Simulation summary

HfPo [P63/mmc], (10-10) surface, 6.4 Å film / DFT-r2SCAN / surface energy 0.0 J/m2
(110)-oriented VNi5 surface [C2/m], 6.3 Å thick film / DFT-HSE06 (remark: doubtful: it includes the strain energy of another functional's geometry) / surface energy 2.6 J/m2
(010)-oriented V3W2Mo3 surface [Immm], 10.9 Å thick film / DFT (LDA) (remark: doubtful: it includes the strain energy of another functional's geometry) / surface energy 3.4 J/m2
NbPdSi [Pnma], (010) surface, 3.7 Å film / r²SCAN+D3(BJ)-ATM / surface energy 2.4 J/m2
(100)-oriented ScGeSe surface [P4/nmm], 7.3 Å thick film / PET-OMat-S (machine-learned potential) / surface energy 0.8 J/m2
FrLiPo [P4/nmm], (100) surface, 15.4 Å film / PET-MAD-S 1.6 (machine-learned potential) / surface energy 0.3 J/m2
Ta2RuN3 [P-62m], (10-10) surface, 17.7 Å film / DFT-HSE06 (remark: doubtful: it includes the strain energy of another functional's geometry) / surface energy 3.3 J/m2
(11-20)-oriented YbAl2Si2 surface [P-3m1], 12.4 Å thick film / MS-PBEl (remark: doubtful: it includes the strain energy of another functional's geometry) / surface energy 1.0 J/m2
(010)-oriented In2TeMoO8 surface [Cmmm], 10.4 Å thick film / DFT-r2SCAN / surface energy 0.5 J/m2
Zr2TiN2 [C2/m], (010) surface, 4.6 Å film / HISS (remark: doubtful: it includes the strain energy of another functional's geometry) / surface energy 1.8 J/m2
(010)-oriented CrPdAs surface [Pnma], 7.5 Å thick film / DFT (LDA) (remark: doubtful: it includes the strain energy of another functional's geometry) / surface energy 1.6 J/m2
(001)-oriented B19 VPt surface [Pmma], 14.2 Å thick film / DFT-HSE06 (remark: doubtful: it includes the strain energy of another functional's geometry) / surface energy 2.1 J/m2
(001)-oriented Pb8Te surface [I4/mmm], 5.0 Å thick film / DFT-HSE06 (remark: doubtful: it includes the strain energy of another functional's geometry) / surface energy 0.2 J/m2
(001)-oriented CaAuIn2 surface [Cmcm], 11.3 Å thick film / DFT-HSE06 (remark: doubtful: it includes the strain energy of another functional's geometry) / surface energy 1.0 J/m2
(101)-oriented Ga2SnBi2 surface [I4/mmm], 3.7 Å thick film / MACE-MPA-0 (machine-learned potential) / surface energy 0.4 J/m2
(010)-oriented BiSb3Se6 surface [P2_1/m], 8.0 Å thick film / r²SCAN+SOC (remark: doubtful: it includes the strain energy of another functional's geometry) / surface energy 0.1 J/m2